Computed values

## Co2Fe2Mn3 (space group R3m), -0.5% equibiaxial strain in (0001)
MEAM (force field) results
strain energy per atom: 0.530 meV/atom
half-trace of the in-plane stress tensor (compression negative): -1.464 GPa

## wurtzstannite copper cadmium germanium sulfide, -1% equibiaxial strain in (010)
PBEsol results
strain energy per atom: 1.725 meV/atom
half-trace of the in-plane stress tensor (compression negative): -1.332 GPa

## AgCuAu2Sn2 (space group Immm), -2% uniaxial strain along [100]
PET-OMat-S (machine-learned potential) results
strain energy per atom: 1.114 meV/atom
uniaxial stress σ (positive in tension): -0.848 GPa

## SrCa2Cu9 (space group R-3m), -2% biaxial strain in the (0001) plane
PET-OMat-S (machine-learned potential) results
strain energy per atom: 4.284 meV/atom
half-trace of the in-plane stress tensor (compression negative): -2.147 GPa

## CFe2LaSi2Y (space group Cm), [010] axis strained uniaxially by -1.2%
SevenNet-0 (machine-learned potential) results
strain energy per atom: 0.809 meV/atom
uniaxial stress σ (positive in tension): -1.254 GPa

## CrNb5 (space group Cmmm), +2% biaxial strain in (001), no Poisson relaxation
SevenNet-l3i5 (machine-learned potential) results
strain energy per atom: 14.60 meV/atom
half-trace of the in-plane stress tensor (compression negative): 6.457 GPa

## As4Ga3In4Sb3 (space group R3m), +1% equibiaxial strain in (0001)
r²SCAN results
strain energy per atom: 2.216 meV/atom
half-trace of the in-plane stress tensor (compression negative): 1.222 GPa

## BF15O3Te3 (space group P63/m), -1.5% equibiaxial strain in (0001)
PET-OMAD-S+D3(BJ) (machine-learned potential) results
strain energy per atom: 0.779 meV/atom
half-trace of the in-plane stress tensor (compression negative): -0.596 GPa

## As6Ba3Ir3NiRu2 (space group F222), +2.4% biaxial strain in (100), no Poisson relaxation
MACE-MPA-0 (machine-learned potential) results
strain energy per atom: 12.65 meV/atom
half-trace of the in-plane stress tensor (compression negative): 3.565 GPa

## ZrTa3C4 (space group C2/m), -0.8% uniaxial strain along [100]
PET-OMAD-S (machine-learned potential) results
strain energy per atom: 0.695 meV/atom
uniaxial stress σ (positive in tension): -2.471 GPa

## AsCoSc2 (space group Amm2), +2.4% equibiaxial strain in (010)
MACE-MPA-0 (machine-learned potential) results
strain energy per atom: 10.25 meV/atom
half-trace of the in-plane stress tensor (compression negative): 3.850 GPa

## CrF6Tl (space group R-3), +1.5% equibiaxial strain in (0001)
SevenNet-0 (machine-learned potential) results
strain energy per atom: 0.389 meV/atom
half-trace of the in-plane stress tensor (compression negative): 0.266 GPa

## rutile vanadium(IV) oxide, -2.25% [110] uniaxial strain, lateral dimensions fixed
MACE-MPA-0 (machine-learned potential) results
strain energy per atom: 6.440 meV/atom
uniaxial stress σ (positive in tension): -9.133 GPa

## NiV (space group P4/mmm), [001] axis strained uniaxially by -1%
MACE-MPA-0 (machine-learned potential) results
strain energy per atom: 0.974 meV/atom
uniaxial stress σ (positive in tension): -2.583 GPa

## Ag8Li (space group P-3m1), [0001] axis strained uniaxially by -1.5%
CHGNet 0.3.0 (machine-learned potential) results
strain energy per atom: 0.751 meV/atom
uniaxial stress σ (positive in tension): -0.980 GPa

## FMg6NSiSn (space group F-43m), [111] axis strained uniaxially by -0.8%
LDA+SOC results
strain energy per atom: 0.352 meV/atom
uniaxial stress σ (positive in tension): -0.902 GPa

## BaCoO2 (space group Cmme), -0.75% equibiaxial strain in (010)
rigid-ion Morse (force field) results
strain energy per atom: 1.149 meV/atom
half-trace of the in-plane stress tensor (compression negative): -1.648 GPa

## ordered Hg0.4Zn0.6S0.4Te0.6 (space group R3m), [1-100] axis strained uniaxially by +1.5%
Stillinger-Weber (force field) results
strain energy per atom: 1.153 meV/atom
uniaxial stress σ (positive in tension): 0.918 GPa

## Bi3Co2La9Ni (space group P-3m1), [1-100] axis strained uniaxially by +2.4%
r²SCAN results
strain energy per atom: -2.273 meV/atom
uniaxial stress σ (positive in tension): -0.022 GPa

## CoFeNi2 (space group I4/mmm), +1.2% equibiaxial strain in (001)
PET-OMat-S (machine-learned potential) results
strain energy per atom: 2.555 meV/atom
half-trace of the in-plane stress tensor (compression negative): 2.988 GPa

## Ga2S2Te (space group I41md), [100] axis strained uniaxially by +0.5%
r²SCAN results
strain energy per atom: 0.092 meV/atom
uniaxial stress σ (positive in tension): 0.307 GPa

## Mg6SeTe5 (space group C2/m), [001], [010] shear strain component = +3.6%
SevenNet-l3i5 (machine-learned potential) results
strain energy per atom: 2.801 meV/atom
shear component of the stress tensor: 0.970 GPa

## Ti3Co2PtSi3 (space group Cm), +1% uniaxial strain along [001]
CHGNet 0.3.0 (machine-learned potential) results
strain energy per atom: 0.432 meV/atom
uniaxial stress σ (positive in tension): 0.961 GPa

## In3GaSe4 (space group R3m), +1% biaxial strain in the (0001) plane
rev-vdW-DF2 results
strain energy per atom: 1.234 meV/atom
half-trace of the in-plane stress tensor (compression negative): 0.706 GPa